Simulation summary

According to optB88-vdW on rev-vdW-DF2 geometries, an ordered monolayer of the sulfonic acid C8H18O3S (R-SO3H → RSO3* + ½ H2, R = octyl) on clean cobalt (0001) surface (3.81 molecules per nm², 1 per cell) (remark: not checked against measurements; noisy by about 0.05 eV) has a Φ$_{bare}$ of 5.23 eV. According to optB88-vdW on rev-vdW-DF2 geometries, an ordered monolayer of the thiol C11H24OS (R-SH → RS* + ½ H2, R = 11-hydroxyundecyl) on clean molybdenum (110) surface (3.58 molecules per nm², 1 per cell) (remark: not checked against measurements; noisy by about 0.05 eV) has a Φ$_{bare}$ of 4.85 eV. At the optB88-vdW on rev-vdW-DF2 geometries level, an ordered monolayer of the phosphonic acid C8H19O3P (R-PO(OH)2 → RPO3H* + ½ H2, R = octyl) on clean tantalum (110) surface (4.35 molecules per nm², 1 per cell) (remark: not checked against measurements; noisy by about 0.05 eV) shows a Φ$_{bare}$ of 4.99 eV. At the optB88-vdW on rev-vdW-DF2 geometries level, an ordered monolayer of the thiol C12H26S (R-SH → RS* + ½ H2, R = dodecyl) on bare Cu(100) (3.94 molecules per nm², 1 per cell) (remark: not checked against measurements; noisy by about 0.05 eV) shows a Φ$_{bare}$ of 4.84 eV. According to optB88-vdW on rev-vdW-DF2 geometries, an ordered monolayer of the alcohol C18H38O (R-OH → RO* + ½ H2, R = octadecyl) on clean ruthenium (0001) surface (5.29 molecules per nm², 1 per cell) (remark: not checked against measurements; noisy by about 0.05 eV) has a Φ$_{bare}$ of 5.31 eV. At the rev-vdW-DF2 level, an ordered monolayer of the thiol C11H25NS (R-SH → RS* + ½ H2, R = 11-aminoundecyl) on clean gold (111) surface (3.92 molecules per nm², 2 per cell) (remark: not checked against measurements; without the herringbone reconstruction) shows a Φ$_{bare}$ of 5.49 eV. At the optB88-vdW on rev-vdW-DF2 geometries level, an ordered monolayer of the phosphonic acid C11H25O3P (R-PO(OH)2 → RPO3H* + ½ H2, R = undecyl) on clean TiN(100) (3.2 molecules per nm², 2 per cell) (remark: not checked against measurements; noisy by about 0.05 eV) shows a Φ$_{bare}$ of 3.19 eV. According to optB88-vdW on rev-vdW-DF2 geometries, an ordered monolayer of the phosphonic acid C12H11O3P (R-PO(OH)2 → RPO3H* + ½ H2, R = biphenyl-4-yl) on clean tungsten (110) surface (4.72 molecules per nm², 2 per cell) (remark: not checked against measurements; noisy by about 0.05 eV) has a Φ$_{bare}$ of 5.06 eV. According to rev-vdW-DF2, an ordered monolayer of the thiol C4H10S (R-SH → RS* + ½ H2, R = butyl) on clean iridium (111) surface (4.49 molecules per nm², 2 per cell) (remark: not checked against measurements) has a Φ$_{bare}$ of 5.79 eV. At the rev-vdW-DF2 level, an ordered monolayer of the thiol C6H5F9S (R-SH → RS* + ½ H2, R = 1H,1H,2H,2H-perfluorohexyl) on clean silver (111) surface (2.78 molecules per nm², 1 per cell) (remark: not checked against measurements) shows a Φ$_{bare}$ of 4.77 eV.